[DFT-LDA] Ge2C3 [I-4m2] (remark: doubtful: it includes the strain energy of another functional's geometry): ΔHf = 0.7 eV per atom